Calculated properties

We ran DFT-PBEsol on BaRuB in P4/nmm and found that its largest atomic moment is 0.08 μB, its magnetisation is 0.09 T and its size of the spin polarisation at Fermi level is 24 %.
When CrMoS₄Sr in Pm is calculated with r2SCAN+rVV10, the largest atomic moment is 2.65 μB, the magnetisation is 0.00 T and the lead of parallel spins over the best other order is -76 meV per magnetic atom.
We ran DFT-r2SCAN on NbSb₂VZr₂ in P-4m2 and found that its largest atomic moment is 0.95 μB, its magnetisation is 0.00 T, its size of the spin polarisation at Fermi level is 0.0 % and its lead of parallel spins over the best other order is -9.6 meV per magnetic atom.
We ran r2SCAN+rVV10 on Fe₃GaPt₂ in Cmmm and found that its largest atomic moment is 3.07 μB, its magnetisation is 1.34 T, its size of the spin polarisation at Fermi level is 27 % and its lead of parallel spins over the best other order is 67 meV per magnetic atom.
When B2 SbTh is calculated with DFT-r2SCAN, the largest atomic moment is 0.36 μB, the magnetisation is 0.14 T and the size of the spin polarisation at Fermi level is 1 %.
We ran DFT-r2SCAN on CeGeRuSi in Cmcm and found that its largest atomic moment is 0.88 μB, its magnetisation is 0.00 T, its size of the spin polarisation at Fermi level is 0.0 % and its lead of parallel spins over the best other order is -4 meV per magnetic atom.
We ran r2SCAN+rVV10 on CrGa₂S₄ in C2/m and found that its largest atomic moment is 3.27 μB and its magnetisation is 0.00 T.
We ran r2SCAN+U on NiFe2TiO6 in R3 and found that its largest atomic moment is 3.95 μB, its magnetisation is 0.23 T and its lead of parallel spins over the best other order is -124 meV per magnetic atom.
When AsMn₄P₃ in Pm is calculated with DFT-r2SCAN (remark: the magnetic order is undecided), the largest atomic moment is 2.99 μB, the magnetisation is 0.00 T, the size of the spin polarisation at Fermi level is 6 % and the lead of parallel spins over the best other order is -83 meV per magnetic atom.
When NbSe2 in P63/mmc is calculated with DFT-r2SCAN (remark: the magnetic order is undecided), the largest atomic moment is 0.53 μB, the magnetisation is 0.06 T, the size of the spin polarisation at Fermi level is 48 % and the lead of parallel spins over the best other order is 1 meV per magnetic atom.
When CrISe in F-43m is calculated with r2SCAN+rVV10, the largest atomic moment is 2.98 μB, the magnetisation is 0.43 T and the lead of parallel spins over the best other order is 3.4 meV per magnetic atom.
When Fe₂PdRh in I4/mmm is calculated with DFT-r2SCAN, the largest atomic moment is 3.39 μB, the magnetisation is 0.00 T, the size of the spin polarisation at Fermi level is 0.0 % and the lead of parallel spins over the best other order is -43 meV per magnetic atom.